Calculated properties

Formula & Space group & System & Theory & Result \\
\hline
tetragonal NiSiP2 & P-4m2 & under biaxial strain of +0.5% in the (001) plane & MS2 & D(E) averaged from about 0.2 eV below to about 0.2 eV above E_F 0.410 states/eV per atom; Fermi velocity averaged over the Fermi surface 4.912 10⁵ m/s \\
C4H3BrN2 & P21/c & - & DD-r2SCANH & calculated E_g 6.1 eV \\
cubic IrSn2 & Fm-3m & (001)-plane biaxial strain: +1.6%, cell clamped out of plane & r2SCAN & D(E) averaged from about 0.2 eV below to about 0.2 eV above E_F 0.433 states/eV per atom; Fermi velocity averaged over the Fermi surface 7.689 10⁵ m/s; ΔE vs. the undeformed cell 9.188 meV/atom; mean in-plane normal stress in the tension-positive convention 4.194 GPa \\
tetragonal CuNi5Zn2 & I4/mmm & - & MACE-MPA-0 (machine-learned potential) & V/N 12 Å^3/atom \\